Formula & Space group & Method & 400–700 nm absorption cross section per volume of a sphere in water in the small-particle limit [μm²/μm³] & 700–1350 nm absorption cross section per volume of a sphere in water in the small-particle limit [μm²/μm³] \\
\hline
PdTiHf2 & P4/mmm & r²SCAN & 19 & 4.4 \\
Ga4Sr5 & C2/m & r²SCAN & 25 & 7.4 \\
Pt3Mg2Ge & P63/mmc & r²SCAN & 19 & 4.5 \\
Ga7Ba2Si & P-4m2 & r²SCAN & 11 & 4.0 \\
IrNb2Se6 & C2/m & r2SCAN+rVV10 & 7.4 & 3.3 \\
SnHfAg2 & P4/mmm & r²SCAN & 14 & 7.1 \\
Pt2PdBa2 & Immm & r²SCAN & 14 & 5.6 \\
InAu3La2 & Fmmm & r²SCAN & 27 & 6.0 \\
Li8Zn2Ge3 & R-3c & r²SCAN & 8.6 & 2.3 \\
Al9Hf2Sc & P4/mmm & r²SCAN & 13 & 6.4 \\
Co23B6 & Fm-3m & r²SCAN & 14 & 3.8 \\
Sn6Ta6Hf & P6/mmm & r²SCAN & 13 & 4.5 \\
AgAu5Al2 & Immm & r²SCAN & 20 & 2.9 \\
Ga3Au7Ag & C2/m & r²SCAN & 17 & 2.7 \\
IrRuNi & Imm2 & r²SCAN & 6.7 & 1.8 \\
AlCuNi2 & I4/mmm & r²SCAN & 22 & 4.8 \\
Bi5TiY3 & P63/mcm & r2SCAN+rVV10 & 13 & 4.1 \\
Al7Cu5La & Imm2 & r²SCAN & 10 & 4.0 \\
SrAcGa3 & Cmcm & r²SCAN & 15 & 5.9 \\
Ni3Zn2Al & P-3m1 & r²SCAN & 29 & 6.7 \\
HfRuRhGa & F-43m & r²SCAN & 11 & 3.7 \\
BaPd2InSi & P4/nmm & r²SCAN & 31 & 5.4 \\
In2AuMg & Cmcm & r²SCAN & 9.1 & 3.1 \\
GaMgN & P4/nmm & r²SCAN & 39 & 1.0 \\
PtPdLa2 & P21/m & r²SCAN & 17 & 8.7 \\
Al4PdBa & Pmma & r²SCAN & 12 & 5.0 \\
Zr3C2 & P-3m1 & r²SCAN & 15 & 6.6 \\
rhombohedral Cr2Se3 & R-3 & r²SCAN & 11 & 4.8 \\
FeMoNb2 & P4/mmm & r²SCAN & 9.6 & 4.3 \\
CaZn2 & P6/mmm & r²SCAN & 34 & 3.2 \\
Ru3Ir5 & Cmmm & r²SCAN & 6.5 & 2.0 \\
Au3Bi2Sb & Cmcm & r2SCAN+rVV10 & 17 & 3.1 \\